Simulation summary

We ran r2SCAN+rVV10 on Co1 In1 La4 in F4̄3m, cubic (remark: the magnetic order is undecided) and found that its largest atomic magnetic moment is 0.26 Bohr magnetons, its net magnetization is 0.00 T, its absolute DOS spin polarization at EF is 8 % and its energy advantage of parallel spin alignment over the best alternative arrangement is 1 meV per magnetic atom.
When Cd4 Li1 Sr1 (303̄1) in P6̄m2, hexagonal is calculated with r2SCAN, the γ_surf is 0.71 J/m2.
We ran r2SCAN on N3 Ti2 Y1 in I4/mmm, tetragonal and found that its ρ is 5.55 g/cm³, its decomposition energy (negative if stable) is 214 meV/atom and its electronic density of states at the Fermi level N(EF) is 0.42 per eV per atom.
We ran HSE06 on K2WSe4 in Pnma and found that its calculated energy band gap is 1.82 eV.